{"compound": "PtNi3Ge2Si2", "space_group": "Pm, #6", "method": "r²SCAN", "formation energy from the elements [eV atom⁻¹]": -0.42}
{"compound": "LuNbN2", "space_group": "P63/mmc, #194", "method": "r²SCAN", "formation energy from the elements [eV atom⁻¹]": -1.77}
{"compound": "FeRh2Ga3", "space_group": "P4/mmm, #123", "method": "HSE", "formation energy from the elements [eV atom⁻¹]": -0.48}
{"compound": "Fe2ZnGa", "space_group": "I4/mmm, #139", "method": "HSE", "remark": "doubtful: it includes the strain energy of another functional's geometry", "formation energy from the elements [eV atom⁻¹]": 0.00}
{"compound": "MgPt5Al2", "space_group": "I4/mmm, #139", "method": "PET-OMat-S (machine-learned potential)", "formation energy from the elements [eV atom⁻¹]": -0.88}
{"compound": "ScIrNiGa", "space_group": "P63mc, #186", "method": "r²SCAN", "formation energy from the elements [eV atom⁻¹]": -0.68}
{"compound": "CrCoCuCd", "space_group": "P4/nmm, #129", "method": "GGA-PBEsol", "formation energy from the elements [eV atom⁻¹]": 0.37}
{"compound": "Ba2PdO2F2", "space_group": "I4/mmm", "method": "SCAN+rVV10", "remark": "doubtful: it includes the strain energy of another functional's geometry", "formation energy from the elements [eV atom⁻¹]": -2.87}
{"compound": "Nb2Ta4Mo3", "space_group": "P-3m1, #164", "method": "GGA-PBEsol", "formation energy from the elements [eV atom⁻¹]": -0.10}
{"compound": "YNi2TaO6", "space_group": "R3, #146", "method": "GGA-PBEsol", "formation energy from the elements [eV atom⁻¹]": -2.19}
{"compound": "YPb2", "space_group": "Cmcm, #63", "method": "r²SCAN", "formation energy from the elements [eV atom⁻¹]": -0.53, "measured": "YPb2 (phase not stated): formation enthalpy -111.7 kJ/mol (direct isoperibol calorimetry)"}
{"compound": "RuNiPtAl", "space_group": "F-43m, #216", "method": "SOGGA", "formation energy from the elements [eV atom⁻¹]": -0.19}
{"compound": "sodium oxide", "space_group": "R-3m, #166", "method": "RPA@r2SCAN", "formation energy from the elements [eV atom⁻¹]": -1.35, "measured": "Na2O (Fm-3m): formation enthalpy -414.22 kJ/mol (298.15 K)"}
{"compound": "RbAuC2", "space_group": "P4/mmm, #123", "method": "DFT-LDA", "formation energy from the elements [eV atom⁻¹]": 0.33}
{"compound": "Co2AlPb2", "space_group": "P-3m1, #164", "method": "MACE-MPA-0 (machine-learned potential)", "formation energy from the elements [eV atom⁻¹]": 0.08}
{"compound": "NbTi2Te6", "space_group": "C2/m, #12", "method": "rVV10", "formation energy from the elements [eV atom⁻¹]": -0.53}
{"compound": "CaZrN2", "space_group": "Imma, #74", "method": "PET-OMAD-S (machine-learned potential)", "formation energy from the elements [eV atom⁻¹]": -1.57}
{"compound": "Sc4GaN5", "space_group": "I4/m, #87", "method": "MACE-MPA-0 (machine-learned potential)", "formation energy from the elements [eV atom⁻¹]": -1.54}
{"compound": "BaCuZnAl", "space_group": "R3m, #160", "method": "HSE", "remark": "doubtful: it includes the strain energy of another functional's geometry", "formation energy from the elements [eV atom⁻¹]": -0.23}
{"compound": "Sc6SnGeTe4", "space_group": "C2/m, #12", "method": "r2SCAN+rVV10", "remark": "doubtful: it includes the strain energy of another functional's geometry", "formation energy from the elements [eV atom⁻¹]": -1.20}
{"compound": "BaSrGeS4", "space_group": "P21/m, #11", "method": "r²SCAN", "formation energy from the elements [eV atom⁻¹]": -1.70}
{"compound": "La4RhAg2In", "space_group": "R-3m, #166", "method": "GAM", "remark": "doubtful: it includes the strain energy of another functional's geometry", "formation energy from the elements [eV atom⁻¹]": -0.29}
{"compound": "NbNi2Pt3Al2", "space_group": "P3m1, #156", "method": "r²SCAN", "formation energy from the elements [eV atom⁻¹]": -0.63}
{"compound": "KPN2", "space_group": "Fd-3m, #227", "method": "GGA-PBEsol", "remark": "doubtful: two programs disagree under PBEsol", "formation energy from the elements [eV atom⁻¹]": -0.59}
{"compound": "Sc4Bi3Te", "space_group": "Cmmm, #65", "method": "r²SCAN", "formation energy from the elements [eV atom⁻¹]": -0.98}
{"compound": "EuPt5", "space_group": "P6/mmm", "method": "GGA-PBEsol", "formation energy from the elements [eV atom⁻¹]": -0.59}
{"compound": "Hg3HfSe2Br6", "space_group": "P21/c, #14", "method": "HSE", "formation energy from the elements [eV atom⁻¹]": -0.97}
{"compound": "CuIrNiAl", "space_group": "Pmmm, #47", "method": "GGA-PBEsol", "formation energy from the elements [eV atom⁻¹]": -0.38}
{"compound": "Hg6TeS5", "space_group": "P31m, #157", "method": "WC", "remark": "doubtful: it includes the strain energy of another functional's geometry", "formation energy from the elements [eV atom⁻¹]": -0.18}
{"compound": "Nb2NiCo3", "space_group": "R-3m, #166", "method": "MACE-MPA-0 (machine-learned potential)", "formation energy from the elements [eV atom⁻¹]": -0.17}
{"compound": "K2CdSiTe4", "space_group": "I-42m, #121", "method": "r²SCAN", "formation energy from the elements [eV atom⁻¹]": -0.76}
{"compound": "NpSi3", "space_group": "P4/mmm, #123", "method": "DFT-LDA", "formation energy from the elements [eV atom⁻¹]": -0.25}